{"compound": "Tm-Ni-Rh-In compound Tm3NiRhIn4", "space_group": "P-6", "system": "(10-10) facet, alternative slab cut, spin polarization off", "method": "r²SCAN+rVV10", "surface energy [J/m2]": 1.49}
{"compound": "defect chalcopyrite CdIn2Te4", "space_group": "I-4", "system": "(100) facet", "method": "r2SCAN", "surface energy [J/m2]": 0.37}
{"compound": "double perovskite LiSm2OsO6", "system": "(11-3) facet", "method": "r2SCAN", "surface energy [J/m2]": 1.30}
{"compound": "magnesium beryllium telluride MgBe2Te3", "space_group": "Cmc21", "system": "(010) facet", "method": "r2SCAN", "surface energy [J/m2]": 0.35}
{"compound": "calcium iron antimonide CaFe4Sb12", "space_group": "Im-3", "system": "(110) facet", "method": "r2SCAN", "surface energy [J/m2]": 0.76}
{"compound": "Ag2HgSnTe3S", "space_group": "Cm", "system": "(110) facet", "method": "r²SCAN+rVV10", "surface energy [J/m2]": 0.36}
{"compound": "strontium platinum silicide SrPtSi", "space_group": "P213", "system": "(201) facet", "method": "r2SCAN", "surface energy [J/m2]": 1.16}
{"compound": "lithium sulfide Li2S2", "space_group": "P42/mnm", "system": "(112) facet", "method": "r2SCAN", "surface energy [J/m2]": 0.41}
{"compound": "Zr-Zn-In compound Zr6ZnIn5", "space_group": "Cmmm", "system": "(010) facet", "method": "r2SCAN", "surface energy [J/m2]": 1.32}
{"compound": "gallium titanium nitride GaTi3N2", "space_group": "P63/mmc", "system": "(10-11) facet", "method": "r2SCAN", "surface energy [J/m2]": 1.89}
{"compound": "sodium bismuth iron oxide NaBi2FeO6", "space_group": "R3", "system": "(10-17) facet", "method": "r²SCAN+U", "surface energy [J/m2]": 0.69}
{"compound": "alpha-CaGe2", "system": "(10-12) facet", "method": "r2SCAN", "surface energy [J/m2]": 0.87}
{"compound": "Ti4Al3", "space_group": "P6/mmm", "system": "(11-20) surface", "method": "r2SCAN", "surface energy [J/m2]": 2.02}
{"compound": "magnesium tin germanide Mg6Sn2Ge", "space_group": "P-3m1", "system": "(01-13) facet", "method": "r2SCAN", "surface energy [J/m2]": 0.66}
{"compound": "zinc-blende InSb", "space_group": "F-43m", "system": "(210) facet", "method": "r2SCAN", "surface energy [J/m2]": 0.56}
{"compound": "nickel scandium oxide Ni2ScO4", "space_group": "I41/a", "system": "(211) facet", "method": "r2SCAN", "surface energy [J/m2]": 1.49}